Simulation summary

r2SCAN+D3(BJ)-ATM predicts that CaAlGa3O7 (space group P1) (remark: doubtful: it includes the strain energy of another functional's geometry) has an E_f of -2.58 eV/atom.